When a neutral Li interstitial in Cd7ZnS8 (Imm2) (32-atom cell) is calculated with hybrid DFT (HSE06), the theoretical largest energy gap near the Fermi level is 1.114 eV and the theoretical HOMO-LUMO energy gap ΔE_HL is 0.000 eV.
When a neutral Al antisite on the Cr site (Al_Cr) in AgCr4AlS8 (F-43m) (28-atom host supercell) is calculated with SCAN+rVV10 (remark: not the ground state), the theoretical largest energy gap near the Fermi level is 1.071 eV and the theoretical HOMO-LUMO energy gap ΔE_HL is 1.071 eV.
We ran DD-RSH-CAM on Ga substituting for Si (Ga_Si) in zircon-type ZrSiO4 (site fraction 1/6) and found that its theoretical largest energy gap near the Fermi level is 6.823 eV, its theoretical HOMO-LUMO energy gap ΔE_HL is 0.000 eV, its total spin moment m_s of the cell is 1 μB and its largest single-site spin moment (m_max) is 0.158 μB. As measured, undoped ZrSiO4 (body-centred tetragonal, I41/amd) has a band gap of 6.5 eV (approximate experimental value).
When a neutral Cl antisite on the I site (Cl_I) in Cs2TeCl4I2 (I4/m) (36-atom host supercell) is calculated with DFT (r2SCAN), the theoretical largest energy gap near the Fermi level is 1.967 eV and the theoretical HOMO-LUMO energy gap ΔE_HL is 1.967 eV.
When As substituting for P (site 4 of 5) in Ga4Al6P5Sb5 (Cm) (10% As) is calculated with HSE12s (remark: doubtful: the cell isn't fully relaxed), the theoretical largest energy gap near the Fermi level is 0.649 eV and the theoretical HOMO-LUMO energy gap ΔE_HL is 0.649 eV.
When Ce substituting for Y (Ce_Y) in 2H-YCuO2 (P6_3/mmc) (site fraction 1/8) is calculated with hybrid DFT (HSE06) (remark: doubtful), the theoretical largest energy gap near the Fermi level is 2.299 eV. Experimentally, undoped YCuO2 (phase not stated) has an optical gap of 3.5 eV.
When a neutral Zr-site vacancy (V_Zr) (site 3 of 4) in CaPb3Zr4O12 (P1) (40-atom host supercell) is calculated with DFT (PBEsol) (remark: doubtful), the theoretical largest energy gap near the Fermi level is 1.911 eV.
When a neutral Cd-site vacancy (V_Cd) (next to 2 S and 4 Se) in ordered CdS0.5Se0.5 (P-1) (36-atom host supercell) is calculated with DFT (r2SCAN), the theoretical largest energy gap near the Fermi level is 0.681 eV and the theoretical HOMO-LUMO energy gap ΔE_HL is 0.000 eV.
We ran HISS on a two-dimensional structure of ScOCl (scandium oxide chloride) and found that its theoretical largest energy gap near the Fermi level is 6.888 eV and its theoretical HOMO-LUMO energy gap ΔE_HL is 6.888 eV.
We ran HSEsol on CdZrF6 (cadmium hexafluorozirconate) (Fm-3m) and found that its theoretical largest energy gap near the Fermi level is 8.160 eV and its theoretical HOMO-LUMO energy gap ΔE_HL is 8.160 eV.
We ran hybrid DFT (HSE06) on Mg substituting for Sn (Mg_Sn) (site 1 of 2) in SnS2 (stannic sulfide) (R-3m) (site fraction 1/12) (remark: doubtful: the run may have ended in a false, metastable or unconverged electronic or spin state) and found that its theoretical largest energy gap near the Fermi level is 1.969 eV and its theoretical HOMO-LUMO energy gap ΔE_HL is 0.000 eV. When undoped SnS2 (P-3m1) is measured, the band gap is 2.28 eV (single crystal, 300 K, indirect, XPS and IPES).
When B substituting for C (B_C) (site 1 of 2) in NaLa2C3O9F (P-6m2) (site fraction 1/9) is calculated with DSH, the theoretical largest energy gap near the Fermi level is 5.072 eV, the theoretical HOMO-LUMO energy gap ΔE_HL is 3.542 eV, the total spin moment m_s of the cell is 1 μB and the largest single-site spin moment (m_max) is 0.285 μB.